Simulation summary

| Crystal | System | Method | Remark | Longest intra-adsorbate Ir-P bond length [Å] | Longest intra-adsorbate F-P bond length [Å] | d(Ir–H) in the adsorbate [Å] |
|---|---|---|---|---|---|---|
| IrH(PF₃)₄ on N/Ir(111) at an N precoverage of 3.7 atoms/nm² | in-plane cell area 1.61 nm² | rev-vdW-DF2 | an adsorbed state may be short-lived | 2.25 | 1.58 | 1.66 |